DFT results

According to PET-MAD-S 1.6 (machine-learned potential), CaCuMgSi₂ (space group I4̄m2) has a C44 of 49.40 GPa, a Poisson's ratio (Hill) of 0.234, an aggregate compressional wave velocity V_P of 6.114 km/s, a transverse elastic wave velocity in the polycrystal of 3.605 km/s and an elastic-constant Debye temperature T_D of 450.0 K.